DFT results

amorphous SiO2 with 4.1 OH per nm², (2,4-dimethylpentadienyl)(ethylcyclopentadienyl)ruthenium adsorbed on a full inhibitor layer of butylphosphonic acid (bound by BuPO3H2 + OH* → PC4H10O3* + H2O; 3.4 per nm²), less one molecule per cell,, 1.45 nm² cell / transition-state theory on r2SCAN+rVV10 (remark: not checked against measurements; one patch of a glass that a learned potential made; the slab has a lower form; with estimated vibrations) / molecular desorption activation energy from the local Arrhenius slope at 250 °C: 0.80 eV / log₁₀ of the Arrhenius prefactor for desorption of the intact molecule, in s⁻¹, at 250 °C: 18.9 / log10 of the molecular desorption rate constant in s⁻¹ at 150 °C: 9.4 / log10 of the molecular desorption rate constant in s⁻¹ at 250 °C: 11.2 / log10 of the molecular desorption rate constant in s⁻¹ at 350 °C: 12.4
amorphous InGaZnO4 generated with a cooling rate of 3 K/ps, Ga atom (bonded to 4 O at 1.79 to 1.88 Å), pristine structure from quench run 7 / DFT-r2SCAN (remark: such values missed their lab check; a learned potential made the glass) / NQCC C_Q for Ga-71: -17.7 MHz / asymmetry parameter η of the electric field gradient tensor: 0.86